L12 InMg3; LDA; DOS near E_F (about ±0.2 eV): 0.402 states/eV per atom; average v_F: 10.51 10⁵ m/s
C2HfNb (P4/mmm); LDA; DOS near E_F (about ±0.2 eV): 0.294 states/eV per atom; average v_F: 7.058 10⁵ m/s; polycrystalline shear modulus in the Voigt-Reuss-Hill approximation: 223.1 GPa; Hill-averaged Young's modulus: 537.9 GPa; C11: 581.2 GPa; C12: 206.3 GPa
AsGePZn (R3m), -1% biaxial strain parallel to (0001); LDA; DOS near E_F (about ±0.2 eV): 0.208 states/eV per atom; average v_F: 4.851 10⁵ m/s; strain energy E_s: 2.065 meV/atom; average of the two in-plane principal stresses (tension taken as positive): -1.618 GPa
NbMoAs2 (Pmm2); LDA; DOS near E_F (about ±0.2 eV): 0.428 states/eV per atom; average v_F: 4.025 10⁵ m/s
MoS4Ta, two-dimensional crystal, +1% in-plane uniaxial strain perpendicular to the shortest lattice vector; PBE; DOS near E_F (about ±0.2 eV): 0.439 states/eV per atom; strain energy E_s: 1.054 meV/atom; uniaxial stress (tension positive): 1.149 N/m
MnZn (Pm-3m), -1% biaxial strain parallel to (110); PBE; DOS near E_F (about ±0.2 eV): 0.494 states/eV per atom; average v_F: 2.894 10⁵ m/s; spin polarisation near the Fermi level: -56.95 %; highest spin magnetic moment among all atomic sites: 2.705 μB; vs expt.: unstrained Mn0.50Zn0.50 (alloy, β1, CsCl type, Pm-3m): ordered moment = 3.4 μB (for Mn, canted, total Mn moment, neutron diffraction)
FeO6Pb2Sn (P4/mmm); r2SCAN (remark: doubtful); DOS near E_F (about ±0.2 eV): 0.072 states/eV per atom; spin polarisation near the Fermi level: 39.57 %
AgCu3Ni2Sn2 (Amm2), external pressure of 16 GPa; LDA; DOS near E_F (about ±0.2 eV): 0.381 states/eV per atom
Pd2SeTe (P-6m2), -1% biaxial strain parallel to (0001); PBE+SOC; DOS near E_F (about ±0.2 eV): 0.546 states/eV per atom
WTiO4 (I-4m2); PBE; DOS near E_F (about ±0.2 eV): 0.344 states/eV per atom
BaIrO4Pb (I4mm); PBEsol; DOS near E_F (about ±0.2 eV): 0.464 states/eV per atom
CeCo2LaSi2 (P4mm); r2SCAN (remark: doubtful); DOS near E_F (about ±0.2 eV): 0.656 states/eV per atom; spin polarisation near the Fermi level: 65.52 %
LiMg2Pd2Y3 (R-3m), in the LiY3Pd2Hg2 lattice; PBE; DOS near E_F (about ±0.2 eV): 0.922 states/eV per atom
AsIrPPb (P3m1), (0001) plane strained biaxially by +2%, remaining dimensions unchanged; PBEsol; DOS near E_F (about ±0.2 eV): 0.454 states/eV per atom; average v_F: 6.097 10⁵ m/s; strain energy E_s: 9.598 meV/atom; average of the two in-plane principal stresses (tension taken as positive): 3.115 GPa
LaO6Ti2Y (Pm); PBEsol; DOS near E_F (about ±0.2 eV): 0.315 states/eV per atom; spin polarisation near the Fermi level: 93.83 %; highest spin magnetic moment among all atomic sites: 0.792 μB
WTaSe3Te (P3m1); rev-vdW-DF2; DOS near E_F (about ±0.2 eV): 0.569 states/eV per atom